With r²SCAN+rVV10, we obtain for a surface Zn atom (bonded to 4 S; 2.0 Å below the surface's top heavy atom; one of 6 alike) of bare zinc-blende ZnS(110) a Zn-S bond length (min) of 2.31 angstrom and a Zn-S bond length (max) of 2.36 angstrom.